When N on the Al site in AlN (charge -2, spin 1, about Cs symmetry, nucleus: Al with 4 N at 1.86 to 1.93 Å, 2.41 Å from the atom with the most spin, mean of 2 alike) is calculated with DFT-HSE06 (remark: the isotropic part lacks core polarization), the principal ²⁷Al hyperfine value (smallest in size) is 22.8 MHz, the principal ²⁷Al hyperfine value (middle in size) is 23.1 MHz and the principal ²⁷Al hyperfine value (largest in size) is 29.7 MHz.
We ran DFT-HSE06 on a vacancy of O next to a vacancy of O in alpha-Al2O3 in R-3c (charge -1, spin 1/2, about Ci symmetry, nucleus: Al with 6 O at 1.84 to 1.98 Å, 5.52 Å from the atom with the most spin, mean of 2 alike) (remark: the isotropic part lacks core polarization) and found that its principal ²⁷Al hyperfine value (smallest in size) is 15.4 MHz, its principal ²⁷Al hyperfine value (middle in size) is 15.5 MHz and its principal ²⁷Al hyperfine value (largest in size) is 17.4 MHz.